formula  space group  method  volume per atom [Å³ per atom]
orthorhombic Ni$_{6}$Cu$_{5}$Al  Immm, no. 71  DFT-r2SCAN  11.0